Simulation summary

Within r2SCAN meta-GGA, tetragonal IrPdPt₂ (P4/mmm) is found to have a μ_Ir of 0.33 Bohr magnetons, a μ_Pd of 0.17 Bohr magnetons and a μ_Pt of 0.16 Bohr magnetons.